First-principles data

Formula & Space group & System & Functional & Remark & Result \\
\hline
monoclinic ZrO2 & P21/c & Hf on Zr's site next to a vacancy of Zr & r2SCAN meta-GGA & the host may rearrange around Hf_Zr–v_Zr(-1); Hf_Zr–v_Zr can rearrange into a lower defect; the host may rearrange around v_Zr(-1); v_Zr can rearrange into a lower defect & association energy for (Hf$_\text{Zr}$–v$_\text{Zr}$)′ formed from Hf$_\text{Zr}^{×}$ + v$_\text{Zr}$′ (positive if bound) 0.03 eV \\
(010) AgGaSeS surface & Cc & outermost layer AgSe, subsurface Ga, from the bulk band edges & r2SCAN meta-GGA & - & electron affinity 4.6 eV \\
Zr3Ge & P42/n & dilute Ti solute & r2SCAN meta-GGA & it replaces Zr & ΔH$_{sol}$ at saturation 0.27 eV; volume change ΔV -4.6 Å³ per solute atom; impurity moment μ$_{imp}$ 0.8 μB \\
Sr$_{2}$V$_{0.125}$Ti$_{0.875}$O$_{4}$ & I4/mmm & random solid solution & HSE06 hybrid DFT & - & calculated E$_{gap}$ 2.9 eV \\